the gas-phase protolysis PtF6 + N2H4 → Pt(NH2NH)F5 + HF was studied in ωB97X-D3(BJ), where its standard entropy of activation at 298 K (p° = 1 bar) on the triplet surface with respect to infinitely separated reactants equals -125.3 J/(mol K) and its vibrational zero-point energy of the triplet transition state relative to that of the isolated reactants equals -3.6 kJ/mol. Within ωB97X-D3(BJ), the gas-phase ligand exchange Pt(CH3)2(cod) + SiH3N(CH3)2 → Pt(N(CH3)2)(CH3)(cod) + SiH3CH3 (cod: 1,5-cyclooctadiene) is found to have a S(TS) − S(separated reactants) at 298 K and 1 bar on the singlet spin surface of -234.4 J/(mol K) and a ΔZPE‡ (singlet, relative to separated reactants) of 11.5 kJ/mol. Within ωB97X-D3(BJ), the protonolysis reaction PtF6(g) + H2O2(g) → Pt(OOH)F5(g) + HF(g) is found to have a standard entropy of activation at 298 K (p° = 1 bar) on the triplet surface with respect to infinitely separated reactants of -115.8 J/(mol K) and a vibrational zero-point energy of the triplet transition state relative to that of the isolated reactants of -3.3 kJ/mol. the ligand redistribution SiCl(CH3)3(g) + GeH4(g) → SiH(CH3)3(g) + GeH3Cl(g) was studied in ωB97X-D3(BJ), where its S(TS) − S(separated reactants) at 298 K and 1 bar on the singlet spin surface equals -135.9 J/(mol K) and its ΔZPE‡ (singlet, relative to separated reactants) equals 6.3 kJ/mol. Within ωB97X-D3(BJ), the gas-phase protolysis ZrCl4 + (CH3)3CNH2 → Zr((CH3)3CNH)Cl3 + HCl is found to have a S(TS) − S(separated reactants) at 298 K and 1 bar on the singlet spin surface of -147.0 J/(mol K) and a ΔZPE‡ (singlet, relative to separated reactants) of -10.8 kJ/mol. the gas-phase oxygen transfer Ir(Me-amd)(CO) + N2O → IrO(Me-amd)(CO) + N2 (Me-amd: N,N'-dimethylacetamidinate) was studied in ωB97X-D3(BJ), where its standard entropy of activation at 298 K (p° = 1 bar) on the triplet surface with respect to infinitely separated reactants equals -160.5 J/(mol K) and its vibrational zero-point energy of the triplet transition state relative to that of the isolated reactants equals -2.6 kJ/mol. the gas-phase oxidative addition Ir(Me-amd)(CO)2 + CH3CH2I → Ir(Me-amd)(C2H5)I(CO)2 (Me-amd: N,N'-dimethylacetamidinate) was studied in ωB97X-D3(BJ), where its S(TS) − S(separated reactants) at 298 K and 1 bar on the singlet spin surface equals -183.5 J/(mol K) and its ΔZPE‡ (singlet, relative to separated reactants) equals -1.3 kJ/mol. the gas-phase protolysis Si(CH3)3(N(CH3)2) + PH3 → CH3Si(CH3)2PH2 + HN(CH3)2 was studied in ωB97X-D3(BJ), where its S(TS) − S(separated reactants) at 298 K and 1 bar on the singlet spin surface equals -161.3 J/(mol K) and its ΔZPE‡ (singlet, relative to separated reactants) equals 14.8 kJ/mol. the gas-phase addition reaction Rh[MeC(NMe)2](CO)2 + H2O → RhH[MeC(NMe)2](OH)(CO)2 (Me-amd: N,N'-dimethylacetamidinate) was studied in ωB97X-D3(BJ), where its S(TS) − S(separated reactants) at 298 K and 1 bar on the singlet spin surface equals -147.5 J/(mol K) and its ΔZPE‡ (singlet, relative to separated reactants) equals -2.2 kJ/mol. the gas-phase insertion MoCp2Cl2 + SiH2 → Mo(SiH2Cl)Cp2Cl was studied in ωB97X-D3(BJ) (remark: spin-contaminated), where its S(TS) − S(separated reactants) at 298 K and 1 bar on the singlet spin surface equals -170.0 J/(mol K) and its ΔZPE‡ (singlet, relative to separated reactants) equals 6.7 kJ/mol. the gas-phase reaction GaMe2(NiPr2) → GaHMe2 + iPrN=CMe2 was studied in PBE0-D3(BJ) (remark: not checked against measurements), where its single-step entropy of activation, ΔS‡, at 298 K and 1 bar equals -5 J/(mol K). the gas-phase oxidative-addition pathway from Pt(CH3)2(CO)2 + GeH4 to PtH(GeH3)(CH3)2(CO)2 was studied in ωB97X-D3(BJ), where its S(TS) − S(separated reactants) at 298 K and 1 bar on the singlet spin surface equals -152.5 J/(mol K) and its ΔZPE‡ (singlet, relative to separated reactants) equals 4.0 kJ/mol.